Computed values

rev-vdW-DF2 on r2SCAN+rVV10 geometries predicts that one CH4 molecule on free-standing monolayer h-BN with a ten-atom hole (two fused rings) whose 8 rim atoms each carry one H (the relaxed defect's two sides differ, and one is called the upper) (remark: r2SCAN+rVV10 missed its lab check on the few such cases measured; partly strain, at r2SCAN+rVV10's lattice constant) has an energy relative to the free gas (at the transition state for passing through) of 0.28 eV and a barrier to pass through the sheet from its physisorption well on the upper side of 0.43 eV.

rev-vdW-DF2 on r2SCAN+rVV10 geometries predicts that one HF molecule on free-standing graphene with a ten-atom hole (two fused rings) whose 8 rim atoms each carry one H (remark: r2SCAN+rVV10 missed its lab check on the few such cases measured; partly strain, at r2SCAN+rVV10's lattice constant; only a gas that has settled in a well meets a barrier) has an energy relative to the free gas (at the transition state for passing through) of -0.010 eV.